Simulation summary

hydroxyl-covered monoclinic HfO2(-111) with OH densities of 2.3 nm⁻² (terminal) and 2.3 nm⁻² (bridging), surface O atom (bonded to 3 Hf, and to S of the adsorbate; 1.0 Å below the adsorbate-free surface's top heavy atom) beside intact adsorbed SO2, θ = 0.76 nm⁻²
functional: r2SCAN+rVV10
minimum bond distance r_min(O–Hf): 2.12 angstrom
largest bonded O–Hf distance: 2.51 angstrom
length of the O-S bond to the adsorbed species: 1.65 angstrom